- CsHgBrCl2 in I4/mcm: r2SCAN+rVV10 formation energy per atom -1.39 eV/atom